Crystal & Space group & Case & Method & Calculated bandgap energy [eV] \\
\hline
tetragonal Mg$_{5}$NiIn & No. 123 & (001) biaxial strain, ε = +0.75% & DFT (LDA) & 0.00 \\
orthorhombic Ba$_{3}$ZrTi$_{2}$O$_{9}$ & No. 38 & (001) biaxial strain, ε = -1% & evGW0@r2SCAN & 3.91 \\
cubic Ir$_{3}$Pb$_{7}$ & No. 229 & - & WC & 0.00 \\
orthorhombic Ni$_{5}$SnAs$_{2}$ & No. 71 & - & DFT-HSE06 & 0.00 \\
monoclinic SbSc$_{3}$Se$_{6}$ & No. 11 & - & N12-SX & 1.61 \\
orthorhombic In$_{2}$CuVS$_{4}$ & No. 38 & - & DFT-r2SCAN & 0.00 \\
orthorhombic Ca$_{2}$Co$_{2}$Cu & No. 71 & ↑↑↓ & DFT-HSE06 & 0.00 \\
trigonal LaLuAl$_{2}$O$_{6}$ & No. 164 & - & DFT-HSE06 & 5.04 \\